Calculated properties

HSE06 predicts that diffusion of the Al interstitial or interstitialcy along the Σ5 (210)[001] symmetric tilt grain boundary in diamond-cubic Si (charge state +1) (remark: not checked against measurements; no finite-size charge correction; not relaxed in its magnetic state) has an excess migration barrier over bulk for the easiest direction of -0.60 eV.